Simulation summary

(10-11)-oriented rhombohedral Nb3N2 surface (R-3c), thickness t = 8.7 Å by PBEsol => density of states within about 0.2 eV of the Fermi level 0.513 states/eV per atom
MgHgI2 (R-3m), (11-20) surface, 10.2 Å film by sX-LDA => calculated band gap 2.27 eV
(11-20)-oriented hexagonal Fe7Co surface (P-6m2), thickness t = 6.1 Å by PBEsol (remark: doubtful) => mean distance to the nearest neighbour 2.346 Å, distance between the film's outermost nuclei 4.937 Å, shortest distance between two atoms 2.320 Å
orthorhombic Ta3Nb3W4Mo4 (Cmmm) by HSE06 => calculated band gap 0.00 eV
triclinic NiSe5SF2 (P1) by BEEF-vdW (remark: doubtful: it includes the strain energy of another functional's geometry) => formation energy -0.49 eV per atom
(010)-oriented orthorhombic Ag2SnSe2Te surface (Cmc2_1), thickness t = 3.8 Å by LDA => ionization energy 5.37 eV
orthorhombic Ag14GaGe (Amm2), neutral native gallium interstitial, 32-site supercell by PBEsol => density of states within about 0.4 eV of the Fermi level 0.250 states/eV per atom
triclinic NbW3Se5Te3 (P1), chlorine-for-selenium substitution (site 5 of 5), sublattice concentration 1/10 by r2SCAN+rVV10 => density of states within about 0.4 eV of the Fermi level 0.332 states/eV per atom
triclinic MnBiAsO5 (P-1), nickel-for-manganese substitution, sublattice concentration 1/4 by r2SCAN+rVV10 => net spin moment of the cell 3 μB, largest spin moment on one atom 4.337 μB
(010)-oriented orthorhombic Ca8Mg2In surface (Imm2), thickness t = 8.8 Å by PET-MAD-S 1.6 (machine-learned potential) => surface energy 0.55 J/m²
tetragonal ordered Sn0.0625Si0.4375Ge0.5 (P-4m2), aluminum-for-silicon substitution (site 3 of 4), sublattice concentration 1/14 by HSE06 => substitution energy 0.34 eV
monoclinic NbW3Ni4Ge4 (Pm) by r2SCAN-L (remark: doubtful: it includes the strain energy of another functional's geometry) => formation energy -0.11 eV per atom
Fe2Pt3 (Fdd2), (010) surface, 9.7 Å film by MS-PBEl (remark: doubtful: it includes the strain energy of another functional's geometry) => surface energy 1.88 J/m²
Ag3Te2 (P-421m) by LDA => density of states within about 0.2 eV of the Fermi level 0.723 states/eV per atom
(101)-oriented tetragonal Au4Al surface (I4/m), thickness t = 11.6 Å by SCAN+rVV10 => work function 5.10 eV
(11-20)-oriented LiNbO3-type LiUO3 surface, thickness t = 5.4 Å by HSE06 => ionization energy 5.60 eV
RePtFe2 (C2/m) by MS-PBEl (remark: not the ground state; doubtful: it includes the strain energy of another functional's geometry) => energy of mixing from ReFe and PtFe in the Pmma structure 133.2 meV/atom
tetragonal Mg2WPd9 (P4/mmm) by HSE06 => density of states within about 0.4 eV of the Fermi level 0.391 states/eV per atom
tetragonal Ta3NbMn2In2 (I4/mmm) by PBEsol => volume 16.6 Å³ per atom
Ca3Au2Ga7 (C2/m), neutral Ga-on-Au antisite, 36-atom cell, from the pure elements by PET-OMat-S (machine-learned potential) => formation energy 0.74 eV
cubic IrNi7 (Fm-3m), zinc-for-nickel substitution (next to 2 Ir and 10 Ni), sublattice concentration 1/28 by HSE06 => density of states within about 0.4 eV of the Fermi level 0.323 states/eV per atom, spin polarisation near the Fermi level -33.81 %, net spin moment of the cell 26.97 μB, largest spin moment on one atom 1.123 μB
tetragonal Al (I4/mmm), bismuth on a lattice site, sublattice concentration 1/36 by rVV10 => substitution energy 1.87 eV
Sc2PdAu (P4/mmm), Hf substituting for Sc, 1 in 16 by SOGGA11 (remark: doubtful: it includes the strain energy of another functional's geometry) => substitution energy 0.41 eV
triclinic Bi3Sb3S2Te7 (P1), selenium-for-tellurium substitution (site 1 of 7), sublattice concentration 1/14 by LDA (remark: doubtful: it includes the strain energy of another functional's geometry) => substitution energy -0.29 eV